Calculated properties

## tetragonal CuPt₅P (P4/mmm), uniaxial strain ε = -2.4% along [100]
DFT (r2SCAN) results
lattice constant c: 6.978 Å
density: 17.14 g/cm³
mean distance to the nearest neighbour: 2.506 Å
shortest distance from Cu to its first shell of neighbours: 2.727 Å
longest distance from Cu to its first shell of neighbours: 2.817 Å
mean transverse strain: 1.049 %

## tetragonal Ru₅AgCo₄ (P4/mmm), uniaxial strain ε = -2% along [100]
DFT (PBEsol) results
lattice constant c: 18.65 Å
density: 11.44 g/cm³
mean distance to the nearest neighbour: 2.520 Å
shortest distance from Ag to its first shell of neighbours: 2.541 Å
longest distance from Ag to its first shell of neighbours: 2.876 Å
mean transverse strain: 0.614 %